First-principles data

Task: estimate the rev-vdW-DF2 result for SnPtS2Te2 (P2/m) (+2.4% biaxial strain in the (001) plane, other dimensions held).
Answer: density of states within about 0.2 eV of the Fermi energy 0.192 states/eV per atom, strain energy per atom 7.920 meV atom⁻¹ and avg. in-plane stress (+ = tension) 2.058 GPa